Task: estimate the r2SCAN+rVV10 result for C18H20N2NiO4 (space group P-1, No. 2).
Answer: distance to the convex hull 210 meV per atom, E_coh 4.88 eV per atom and volumetric mass density 1.69 g cm⁻³